Simulation summary

1. In2MoO6 (indium molybdenum oxide) in P42/mnm, tetragonal: r2SCANh, of the electrons alone, at long wavelengths birefringence 0.116, refractive index 2.302